Simulation summary

Rh7Hf4Si6 [Im-3m, No. 229] / DFT (r2SCAN) / unscreened Drude plasma energy: 2.03 eV / lowest plasmon excitation energy: 20.86 eV / percentage of solar radiation absorbed by an opaque slab: 48 % / visible light transmittance of a 10 nm film: 19 % / interband ε2 averaged over 800–2500 nm: 13